Q: What does r²SCAN+rVV10 give for Br2 adsorbed on bare Ru(0001) (coverage 0.99 per nm², reacted: split into 2 × Br (on Ru), 1 Br-Br bond opened)?
A: The shortest interfacial Br-Ru bond, adsorbate Br to substrate Ru is 2.59 angstrom.